Calculated properties

1. eta-Zr4Pd2O, wavelength: 633, thickness: 10: PBEsol least plasma energy over polarisations 1.80 eV, ratio of the second-greatest to the greatest of the three principal plasma energies 1, reflectance at 633 nm 51 %, plasmonic quality −ε1/ε2 at 633 nm 0.07, lightness L* 72, redness a* 5
2. Te4 Y3 (C2/m): r²SCAN+rVV10 least plasma energy over polarisations 2.34 eV, ratio of the second-greatest to the greatest of the three principal plasma energies 0.95, share of sunlight that a flat surface absorbs 69 %, transmittance of daylight through a film 10 nm thick 63 %, plasmonic quality −ε1/ε2 at 633 nm 0.00, reflectance at 633 nm 23 %
3. La4 N5 Ta1 (I4): r2SCAN least plasma energy over polarisations 2.98 eV, ratio of the second-greatest to the greatest of the three principal plasma energies 0.76, share of sunlight that a flat surface absorbs 66 %, transmittance of daylight through a film 200 nm thick 7 %, plasmonic quality −ε1/ε2 at 555 nm 0.00, reflectance at 555 nm 17 %
4. YTaGe (P4/nmm), wavelength: 800, thickness: 10: r²SCAN+rVV10 least plasma energy over polarisations 1.98 eV, ratio of the second-greatest to the greatest of the three principal plasma energies 1, reflectance at 800 nm 46 %, plasmonic quality −ε1/ε2 at 800 nm 0.00, lightness L* 74, redness a* 2
5. CrB-type ScSi (Cmcm), wavelength: 250, thickness: 10: PBEsol least plasma energy over polarisations 2.37 eV, ratio of the second-greatest to the greatest of the three principal plasma energies 0.51, reflectance at 250 nm 46 %, plasmonic quality −ε1/ε2 at 250 nm 0.00, lightness L* 73, redness a* -2
6. Bi1 O2 Sc2 (I4/mmm): r2SCAN least plasma energy over polarisations 0.39 eV, ratio of the second-greatest to the greatest of the three principal plasma energies 1, share of sunlight that a flat surface absorbs 50 %, transmittance of daylight through a film 20 nm thick 35 %
7. Se3 Zr2 (C2/m), wavelength: 633, thickness: 10: r2SCAN least plasma energy over polarisations 2.97 eV, ratio of the second-greatest to the greatest of the three principal plasma energies 0.98, reflectance at 633 nm 29 %, plasmonic quality −ε1/ε2 at 633 nm 0.00, lightness L* 55, redness a* 8
8. Ge1 Sc3 Te2 (Fddd): r2SCAN least plasma energy over polarisations 2.92 eV, ratio of the second-greatest to the greatest of the three principal plasma energies 1, share of sunlight that a flat surface absorbs 60 %, transmittance of daylight through a film 10 nm thick 36 %, plasmonic quality −ε1/ε2 at 633 nm 0.00, reflectance at 633 nm 39 %
9. Ni2VAl (Fm-3m): r2SCAN least plasma energy over polarisations 3.57 eV, ratio of the second-greatest to the greatest of the three principal plasma energies 1, share of sunlight that a flat surface absorbs 45 %, transmittance of daylight through a film 10 nm thick 15 %, plasmonic quality −ε1/ε2 at 633 nm 0.00, reflectance at 633 nm 46 %
10. Y2ZrN3 (C2/m): r2SCAN least plasma energy over polarisations 5.12 eV, ratio of the second-greatest to the greatest of the three principal plasma energies 0.98, share of sunlight that a flat surface absorbs 42 %, transmittance of daylight through a film 10 nm thick 94 %, plasmonic quality −ε1/ε2 at 633 nm 0.70, reflectance at 633 nm 37 %
11. Bi1 O2 Y2 (I4/mmm), wavelength: 633, thickness: 10: PBEsol least plasma energy over polarisations 0.31 eV, ratio of the second-greatest to the greatest of the three principal plasma energies 1, width of the clear window above the lowest plasmon 0.27 eV, reflectance at 633 nm 55 %, plasmonic quality −ε1/ε2 at 633 nm 0.00, lightness L* 52
12. C1 N1 Ti2 (Imma), wavelength: 633, thickness: 10: PBEsol least plasma energy over polarisations 5.60 eV, ratio of the second-greatest to the greatest of the three principal plasma energies 0.99, reflectance at 633 nm 29 %, plasmonic quality −ε1/ε2 at 633 nm 0.00, lightness L* 64, redness a* -2
13. Sc5 Se4 Si1 (I4/m), wavelength: 633, thickness: 10: PBEsol least plasma energy over polarisations 4.04 eV, ratio of the second-greatest to the greatest of the three principal plasma energies 0.83, reflectance at 633 nm 37 %, plasmonic quality −ε1/ε2 at 633 nm 0.00, lightness L* 68, redness a* -2
14. Be2 Hf1 (P6/mmm), wavelength: 555, thickness: 200: PBEsol least plasma energy over polarisations 4.76 eV, ratio of the second-greatest to the greatest of the three principal plasma energies 0.80, reflectance at 555 nm 50 %, plasmonic quality −ε1/ε2 at 555 nm 0.41, lightness L* 76, redness a* 4
15. Al1 Si3 W2 (P4mm), wavelength: 555, thickness: 200: PBEsol least plasma energy over polarisations 2.19 eV, ratio of the second-greatest to the greatest of the three principal plasma energies 1, reflectance at 555 nm 45 %, plasmonic quality −ε1/ε2 at 555 nm 0.00, lightness L* 73, redness a* -1
16. N3 Sc2 Ti1 (I4/mmm): r²SCAN+rVV10 least plasma energy over polarisations 5.00 eV, ratio of the second-greatest to the greatest of the three principal plasma energies 1, share of sunlight that a flat surface absorbs 54 %, transmittance of daylight through a film 10 nm thick 71 %, plasmonic quality −ε1/ε2 at 633 nm 0.00, reflectance at 633 nm 12 %
17. Sc6Ga2N (Fm-3m): r2SCAN least plasma energy over polarisations 2.61 eV, ratio of the second-greatest to the greatest of the three principal plasma energies 1, share of sunlight that a flat surface absorbs 49 %, transmittance of daylight through a film 10 nm thick 34 %, plasmonic quality −ε1/ε2 at 633 nm 0.23, reflectance at 633 nm 56 %
18. Pd2 Sb1 Te1 (P-6m2), wavelength: 633, thickness: 10: r2SCAN least plasma energy over polarisations 5.32 eV, ratio of the second-greatest to the greatest of the three principal plasma energies 1, reflectance at 633 nm 70 %, plasmonic quality −ε1/ε2 at 633 nm 0.87, lightness L* 85, redness a* 2